{"formula": "Au2 Hg1 Si1 Te4", "sg": "I-42m", "xc": "DFT (LDA)", "energy of formation [eV per atom]": 0.02}
{"formula": "In2Ga2As3P", "sg": "P3m1", "case": "+2% biaxial strain in the (10-10) plane", "xc": "PET-OMAD-S (machine-learned potential)", "volume [Å³ per atom]": 25.4}
{"formula": "O6 Pb2 Sn1 Zr1", "sg": "Fm-3m", "xc": "MACE-MPA-0 (machine-learned potential)", "volume [Å³ per atom]": 14.4}
{"formula": "Mg7PbSe6Te2", "sg": "Amm2", "case": "+2.4% uniaxial strain along [001]", "xc": "DFT-PBEsol", "longest distance from Se to its first shell of neighbours [Å]": 2.608, "mean transverse strain [%]": -1.016}